With r2SCAN+rVV10, we obtain for ScPoBr (Pmmn) a hole DOS mass mdh of 0.70 m_0, a valence-band effective DOS at 300 K of 1.5e+19 cm^-3 and an energy separation between the two highest valence bands of 0.93 eV. With r2SCAN+rVV10, we obtain for PdSO3 (C2/m) a hole DOS mass mdh of 6.2 m_0, a valence-band effective DOS at 300 K of 3.9e+20 cm^-3 and an energy separation between the two highest valence bands of 0.64 eV. With r2SCAN+rVV10, we obtain for C₁₄H₆Ag₂N₂NiO₁₀ (P1̄) a hole DOS mass mdh of 4.8 m_0, a valence-band effective DOS at 300 K of 2.6e+20 cm^-3 and a separation of the two highest valence bands in the VBM spin channel of 0.11 eV. With r2SCAN+rVV10, we obtain for ScPSe₂S₂ (P1̄) a hole DOS mass mdh of 4.4 m_0, a valence-band effective DOS at 300 K of 2.3e+20 cm^-3 and an energy separation between the two highest valence bands of 0.00 eV. With r2SCAN+U+rVV10, we obtain for WOF3 (C2/m) a hole DOS mass mdh of 7.1 m_0, a valence-band effective DOS at 300 K of 4.7e+20 cm^-3 and a separation of the two highest valence bands in the VBM spin channel of 0.18 eV. With r2SCAN+rVV10, we obtain for SiTeS (P2₁/c) a hole DOS mass mdh of 4.7 m_0, a valence-band effective DOS at 300 K of 2.6e+20 cm^-3 and an energy separation between the two highest valence bands of 0.00 eV. Calculations on C6H6KLiO7 (P-1) with r2SCAN+rVV10 yield a hole DOS mass mdh of 17 m_0, a valence-band effective DOS at 300 K of 1.8e+21 cm^-3 and an energy separation between the two highest valence bands of 0.00 eV. Calculations on KF·2H₂O (Pmc2₁) with r2SCAN+rVV10 yield a hole DOS mass mdh of 7.1 m_0, a valence-band effective DOS at 300 K of 4.7e+20 cm^-3 and an energy separation between the two highest valence bands of 0.11 eV. With r2SCAN+rVV10, we obtain for BiTiO₃Cl (C2/m) a hole DOS mass mdh of 6.0 m_0, a valence-band effective DOS at 300 K of 3.7e+20 cm^-3 and an energy separation between the two highest valence bands of 0.02 eV. Calculations on BiMnIn₂S₆ (P2₁/m) with r2SCAN+rVV10 yield a hole DOS mass mdh of 4.4 m_0, a valence-band effective DOS at 300 K of 2.4e+20 cm^-3 and a separation of the two highest valence bands in the VBM spin channel of 0.02 eV. With r2SCAN+U+rVV10, we obtain for Co₂MnO₆ (P1̄) a hole DOS mass mdh of 5.1 m_0, a valence-band effective DOS at 300 K of 2.9e+20 cm^-3 and a separation of the two highest valence bands in the VBM spin channel of 0.13 eV. Calculations on Cu₂SnI₄ (C2/m) with r2SCAN+rVV10 yield a hole DOS mass mdh of 1.6 m_0, a valence-band effective DOS at 300 K of 5.3e+19 cm^-3 and an energy separation between the two highest valence bands of 0.24 eV. With r2SCAN+rVV10, we obtain for MnS₂ (manganese disulfide) (C2/m) a hole DOS mass mdh of 0.97 m_0, a valence-band effective DOS at 300 K of 2.4e+19 cm^-3 and a separation of the two highest valence bands in the VBM spin channel of 0.00 eV. Calculations on BiInSn2Te5 (Cmc21) with r2SCAN+rVV10 yield a hole DOS mass mdh of 2.6 m_0, a valence-band effective DOS at 300 K of 1e+20 cm^-3 and an energy separation between the two highest valence bands of 0.00 eV. Calculations on Ge2O3(SO4) (Pmn21) with r2SCAN+rVV10 yield a hole DOS mass mdh of 21 m_0, a valence-band effective DOS at 300 K of 2.5e+21 cm^-3 and an energy separation between the two highest valence bands of 0.00 eV. Calculations on BiTaF8 (P21/m) with r2SCAN+rVV10 yield a hole DOS mass mdh of 8.0 m_0, a valence-band effective DOS at 300 K of 5.6e+20 cm^-3 and an energy separation between the two highest valence bands of 0.43 eV. Calculations on TaRhS₄ (Pmn2₁) with r2SCAN+rVV10 yield a hole DOS mass mdh of 4.7 m_0, a valence-band effective DOS at 300 K of 2.6e+20 cm^-3 and an energy separation between the two highest valence bands of 0.00 eV. Calculations on CsGeH (P2₁/m) with r2SCAN+rVV10 yield a hole DOS mass mdh of 1.3 m_0, a valence-band effective DOS at 300 K of 3.7e+19 cm^-3 and an energy separation between the two highest valence bands of 0.86 eV. With r2SCAN+rVV10, we obtain for AlCl₃ (aluminum trichloride) (C2/m) a hole DOS mass mdh of 2.0 m_0, a valence-band effective DOS at 300 K of 7.1e+19 cm^-3 and an energy separation between the two highest valence bands of 0.20 eV. With r2SCAN+rVV10, we obtain for Hg2OCl (C2/c) a hole DOS mass mdh of 2.4 m_0, a valence-band effective DOS at 300 K of 9.5e+19 cm^-3 and an energy separation between the two highest valence bands of 0.14 eV. With r2SCAN+rVV10, we obtain for NaCuSc₂Cl₈ (P1̄) a hole DOS mass mdh of 9.3 m_0, a valence-band effective DOS at 300 K of 7.1e+20 cm^-3 and an energy separation between the two highest valence bands of 0.38 eV. Calculations on LiInP₂Se₆ (C2) with r2SCAN+rVV10 yield a hole DOS mass mdh of 1.6 m_0, a valence-band effective DOS at 300 K of 4.9e+19 cm^-3 and an energy separation between the two highest valence bands of 0.35 eV. With r2SCAN+rVV10, we obtain for AuRhF₆ (C2/m) a hole DOS mass mdh of 11 m_0, a valence-band effective DOS at 300 K of 8.8e+20 cm^-3 and an energy separation between the two highest valence bands of 0.13 eV.